DFT results

## Ti2Pt6Cu3Ag (space group Cm)
r2SCAN results
energy of formation: -0.56 eV per atom

## ordered VSnS0.5Se3.5 (space group Cm)
r2SCAN results
remark: doubtful: it includes the strain energy of another functional's geometry
energy of formation: -0.57 eV per atom

## Cu4PtCo (space group P-3m1)
HSE06 results
remark: doubtful: it includes the strain energy of another functional's geometry
energy of formation: -0.04 eV per atom

## HfH2Se2 (space group C2/m)
r2SCAN+SOC results
remark: doubtful: it includes the strain energy of another functional's geometry
energy of formation: -0.92 eV per atom

## CaIrO3 (space group R-3)
HSE06 results
remark: doubtful: it includes the strain energy of another functional's geometry
energy of formation: -1.62 eV per atom

## BiPS (space group Pnma)
HSE06 results
remark: doubtful: it includes the strain energy of another functional's geometry
energy of formation: -0.03 eV per atom

## CdO (space group Pm-3n)
N12 results
energy of formation: -0.91 eV per atom
measured: CdO (fcc, Fm-3m): formation enthalpy -1.338 eV/atom (298 K)

## HfIrIn (space group P-62m)
PBEsol results
energy of formation: -0.59 eV per atom

## Ti2Ta3NbMn6 (space group I4mm)
MACE-MPA-0 (machine-learned potential) results
energy of formation: -0.29 eV per atom

## magnesium diiodide (space group P3m1), 2D sheet, layer number N = 1
PET-OMAD-S+D3(BJ) (machine-learned potential) results
energy of formation: -1.32 eV per atom

## YSeF (space group P63/mmc)
PET-MAD-S 1.6+D3(BJ) (machine-learned potential) results
energy of formation: -3.21 eV per atom

## Ru3Rh5 (space group Pmm2)
BEEF-vdW results
remark: doubtful: it includes the strain energy of another functional's geometry
energy of formation: 0.02 eV per atom

## Sn3Hf5B4N4 (space group Cm)
MS0 results
remark: doubtful: it includes the strain energy of another functional's geometry
energy of formation: -0.65 eV per atom

## ZnRhRuTi (space group P4mm)
rev-vdW-DF2 results
remark: doubtful: it includes the strain energy of another functional's geometry
energy of formation: -0.56 eV per atom

## Mg3Ca (space group P63/mmc)
PBEsol+D3(BJ) results
remark: doubtful: it includes the strain energy of another functional's geometry
energy of formation: -0.04 eV per atom

## V3Nb2Cr2 (space group C2/m)
HSE06 results
energy of formation: 0.33 eV per atom

## ordered Hf2.5Zr0.5Co2 (space group P4/mmm)
r2SCAN results
energy of formation: -0.33 eV per atom

## ScPd6Pb2 (space group P-62m)
r2SCAN results
energy of formation: -0.46 eV per atom

## Ca4Cd3HgGe4 (space group I-42m)
PBEsol results
energy of formation: -0.48 eV per atom

## Co3Sc6AsP2 (space group C2)
SevenNet-0 (machine-learned potential) results
energy of formation: -0.90 eV per atom

## MnAuO3 (space group P21/m)
r2SCAN+rVV10 results
remark: not the ground state; doubtful: it includes the strain energy of another functional's geometry
energy of formation: -1.13 eV per atom

## AuCuNi8 (space group C2/m)
PBEsol results
remark: doubtful: it relaxed to a cell whose proportions differ from the given one's by over 8%
energy of formation: 0.05 eV per atom

## In2Zn5TeSe7 (space group Cm)
PET-OMAD-S+D3(BJ) (machine-learned potential) results
energy of formation: -0.51 eV per atom

## ordered Sn0.2Ge0.8S0.2Te0.4Se0.4 (space group Pm)
r2SCAN results
remark: doubtful: it includes the strain energy of another functional's geometry
energy of formation: -0.13 eV per atom